With DFT-LDA, we obtain for Al1 Co4 Ge4 Si3 in I$\bar{4}$2m, tetragonal (remark: doubtful: it includes the strain energy of another functional's geometry) an energy of mixing from CoSiGe and CoAlGe in the P4/nmm structure of -4.658 meV/atom.